Simulation summary

[HSE06] Nb2Se3S in P3m1: theoretical VBM–CBM gap = 0.00 eV
[r²SCAN] Cs2Rb7I9 in Amm2: energy above the convex hull of competing phases = 51 meV/atom
[r²SCAN] Sr3Mn3W2O12 in C2: max. atomic moment = 4.16 μB, volume magnetization μ0M = 0.00 T, lowest energy among non-FM spin configurations, referenced to FM = -21 meV per magnetic atom
[r2SCAN+rVV10] CrO(SeO4) in C2/c: magnetization M = 0.29 Bohr magnetons per atom